| Compound | Space group | Case | Functional | Remark | Result |
|---|---|---|---|---|---|
| o-HfO2 | Pca21 | oxygen-site carbon neighboring hafnium-site silicon, in its lowest form at each charge | DD-r2SCAN | not checked against measurements | relaxation volume in charge state -2 with the Fermi level at the valence band maximum 4.7 Å3; relaxation volume ΔV_rel of the -2 charge state, Fermi energy at the conduction band edge 1.1 Å3; change in formation energy per unit tensile biaxial strain in the (001) plane for charge state -2 with the Fermi level at the valence band maximum -38 meV/%; slope of defect formation energy vs. tensile strain, uniaxial stress along [100], charge -2, Fermi level at the valence band edge 57 meV/% |
| SiC | F-43m | Sn_Si at the ISF on the (111) plane, charge 0 | r2SCAN (VASP) | - | ΔV_rel at a site remote from the fault plane 9.7 Å3 |
| B31 NiSi | - | nickel-site beryllium | DFT (PBEsol) | not checked against measurements | trace of the relaxation volume tensor -0.4 Å3; strain derivative of the formation energy under tensile biaxial strain in the (001) plane -38 meV/%; strain coefficient of the formation energy for uniaxial stress along [100], tension positive 18 meV/% |
| TiAl3 | I4/mmm | Cl trapped at a vacancy of Ti, Cl next to 3 Ti and 9 Al, one Al atom moved from its own site to a site of Ti | DFT (r2SCAN) | rough, from a coarse k-mesh | trace of the relaxation volume tensor 3.9 Å3 |
| InGaZnO4 | P2/m | indium-site tin neighboring a zinc-on-gallium antisite, with its cations ordered, in its lowest form at each charge | DFT (r2SCAN) | not checked against measurements | Ω_rel at q = 0 1.2 Å3; dE_f/dε for biaxial strain in the (001) plane, tension positive, q = 0 23 meV/%; strain derivative of the defect formation energy under uniaxial tension along [100], charge state 0 16 meV/% |
| InP | - | phosphorus-site oxygen neighboring a phosphorus-on-indium antisite, in its lowest form at each charge | DFT (r2SCAN) | - | relaxation volume in charge state +1 with the Fermi level at the valence band maximum -26.1 Å3; relaxation volume ΔV_rel of the +1 charge state, Fermi energy at the conduction band edge -12.4 Å3; change in formation energy per unit tensile biaxial strain in the (001) plane for charge state +1 with the Fermi level at the valence band maximum 101 meV/%; dE_f/dε for uniaxial stress ∥ [110] (ε > 0 in tension, q = +1, E_F = E_VBM, min. over orientations) -16 meV/%; maximum strain derivative of the defect formation energy over orientations, uniaxial tension along [110], charge state +1, Fermi level at the VBM 116 meV/% |
| C | Fd-3m | B on C's site next to Si on C's site, in its lowest form at each charge | DD-r2SCAN | - | relaxation volume in charge state +1 with the Fermi level at the valence band maximum 10.0 Å3; relaxation volume ΔV_rel of the +1 charge state, Fermi energy at the conduction band edge 10.9 Å3; change in formation energy per unit tensile biaxial strain in the (001) plane for charge state +1 with the Fermi level at the valence band maximum -524 meV/%; dE_f/dε for uniaxial stress ∥ [110] (ε > 0 in tension, q = +1, E_F = E_VBM, min. over orientations) -319 meV/%; maximum strain derivative of the defect formation energy over orientations, uniaxial tension along [110], charge state +1, Fermi level at the VBM -199 meV/% |
| zinc blende SiGe | - | silicon-site mercury, an ordered alloy, in its lowest form at each charge | DD-r2SCAN | not checked against measurements | relaxation volume in charge state -2 with the Fermi level at the valence band maximum 11.3 Å3; relaxation volume ΔV_rel of the -2 charge state, Fermi energy at the conduction band edge 16.6 Å3; change in formation energy per unit tensile biaxial strain in the (001) plane for charge state -2 with the Fermi level at the valence band maximum -79 meV/%; slope of defect formation energy vs. tensile strain, uniaxial stress along [110], charge -2, Fermi level at the valence band edge -38 meV/% |
| α-quartz SiO2 | P3221 | oxygen-site fluorine neighboring an interstitial hydrogen atom, in its lowest form at each charge | DFT (r2SCAN) | the pair may not be bound; not checked against measurements | relaxation volume in charge state -2 with the Fermi level at the valence band maximum 17.1 Å3; relaxation volume ΔV_rel of the -2 charge state, Fermi energy at the conduction band edge -12.7 Å3; change in formation energy per unit tensile biaxial strain in the (001) plane for charge state -2 with the Fermi level at the valence band maximum -76 meV/%; dE_f/dε for uniaxial stress ∥ [100] (ε > 0 in tension, q = -2, E_F = E_VBM, min. over orientations) -33 meV/%; maximum strain derivative of the defect formation energy over orientations, uniaxial tension along [100], charge state -2, Fermi level at the VBM -29 meV/% |
| NiAl | Pm-3m | interstitial fluorine atom | DFT (r2SCAN) | - | point-defect relaxation volume from a 216-site supercell calculation 15.2 Å3; d_min(defect–Al) 1.78 Å |
| monoclinic ZrO2 | P21/c | interstitial Au, in the lowest form on its migration path | DFT (r2SCAN) | a rival form or path lies close; not checked against measurements | relaxation volume in charge state +3 with the Fermi level at the valence band maximum 14.3 Å3; relaxation volume ΔV_rel of the +3 charge state, Fermi energy at the conduction band edge 14.6 Å3 |
| Nb | Im-3m | Pt on Nb's site next to a vacancy of Nb, in the lowest form on its migration path | DFT (r2SCAN) | the same calculation in PBEsol missed its lab check | trace of the relaxation volume tensor -11.8 Å3 |